Simulation summary

With LDA, we obtain for the (100) surface of In3Al2P2As3 (Imm2) (8.2 Å film) an EA of 4.12 eV.
With PET-OMAD-S (machine-learned potential), we obtain for a neutral Zn vacancy (V_Zn) (11-fold site) in Ca2 Sr2 Zn3 (R-3m) (supercell size: 28 atoms, reference: pure elements) a formation energy E_f of 0.63 eV.
Calculations on a neutral Sr vacancy (V_Sr) (9-fold site) in Ge2 Sb1 Sr5 (Fmmm) (supercell size: 32 atoms, reference: pure elements) with rev-vdW-DF2 (remark: doubtful: it includes the strain energy of another functional's geometry) yield a formation energy E_f of 1.92 eV.
With PBEsol, we obtain for Zr6AgIn (Pm-3) an average DOS within approximately ±0.4 eV of the Fermi level of 0.955 states/eV per atom.
Calculations on a neutral Hf vacancy (V_Hf) (next to 3 C and 1 N) in C3 Hf8 N2 (C2/m) (supercell size: 26 atoms, reference: pure elements) with r2SCAN yield a formation energy E_f of 4.98 eV.
With PBEsol, we obtain for a neutral Ag vacancy (V_Ag) in Ag1 Bi2 Cu1 In2 (F222) (supercell size: 36 atoms, reference: pure elements) a formation energy E_f of 0.15 eV.
With LDA, we obtain for neutral In on the Na site (In_Na) in Cd2 In1 Na1 S4 (I-42m) (supercell size: 32 atoms, reference: pure elements) (remark: doubtful: it includes the strain energy of another functional's geometry) a formation energy E_f of 2.26 eV.
With r2SCAN, we obtain for neutral C in an interstitial position (C_i) in Fe1 Pd4 Pt4 (I4/mmm) (supercell size: 27 atoms) an average DOS within approximately ±0.4 eV of the Fermi level of 0.792 states/eV per atom, a spin polarization around the Fermi energy of -25.11 % and a maximum site-projected spin moment of 3.489 μ_B.